Simulation summary

[r2SCAN] amorphous InGaZnO₄ generated with a cooling rate of 270 K/ps, O atom (bonded to 3 In and 1 Zn; 3.67 Å from the defect) at interstitial H (charge -1; as H on metal; nearest metals Zn at 1.7 Å, In at 1.8 Å, Zn at 2.9 Å, Ga at 3.2 Å and In at 3.4 Å) (remark: not checked against measurements; a learned potential made the glass; usually not the lowest form at this charge; includes a lasting rearrangement of the glass; without the cell's charged background, about 0.2 eV higher per unit of positive charge; with the core hole its sign may differ): initial-state oxygen 1s core-electron binding energy minus its mean value in the film without defects = -0.34 eV, initial-state oxygen 1s core-electron binding energy minus that of the same atom without the defect = -0.28 eV